Computed values

Within r2SCAN, Cl impurity at the Sigma 3 (112) symmetric tilt boundary about [1-10] in bcc W (replacing the most tightly squeezed tungsten atom, one solute atom for every 0.74 nm²) (remark: this method missed its lab check) is found to have a solute binding energy relative to a substitutional site in bulk W, negative if bound of -0.32 eV.